Q: What does HSE06 on r2SCAN+rVV10 geometries give for a 180° ferroelectric domain wall lying in the (31$\bar{4}$0) plane of wurtzite BeO (an IDB* with a kink every 3½ cells, whose step moves those kinks, at -2% biaxial strain across the polar axis) (remark: not checked against measurements; small changes of the gap are unreliable)?
A: The calculated bandgap energy (of a single domain, on the supercell's k-mesh) is 9.96 eV, the calculated bandgap energy (with the walls, on the supercell's k-mesh) is 9.97 eV, the ΔE$_v$ (relative to single domain) is -0.02 eV and the conduction-band edge shift relative to a single domain is -0.01 eV.

Task: estimate the HSE06 hybrid DFT result for Sc/Nb co-substituted Pca2₁ HfO$_2$ (Sc on 6.25% of cation sites, Nb on 6.25% of cation sites) (stress-free, one quasi-random Hf28Sc2Nb2O64 cell) (remark: not checked against measurements).
Answer: calculated bandgap energy (counting any defect levels) 4.80 eV

Task: estimate the HSE06 on r2SCAN+rVV10 geometries result for the 180° domain wall on (010) in polar orthorhombic (Pca21) Hf0.5Zr0.5O2 (with the tetragonal pattern reversed and the polar layers in register, which is locally Pbca, cations ordered in planes that alternate along a) (remark: not checked against measurements).
Answer: calculated bandgap energy (of a single domain, on the supercell's k-mesh) 5.74 eV, calculated bandgap energy (with the walls, on the supercell's k-mesh) 5.64 eV, ΔE$_v$ (relative to single domain) -0.01 eV and conduction-band edge shift relative to a single domain -0.12 eV

Q: What does HSE06 on r2SCAN+rVV10 geometries give for HfO$_2$ (Pca2₁) doped with Ce at 9.38% of the cation sublattice (stress-free, one quasi-random Hf29Ce3O64 cell, uniform polarization reversal with oxygen crossing the cation planes, through Pbcm)?
A: The calculated bandgap energy (at the transition state) is 3.80 eV.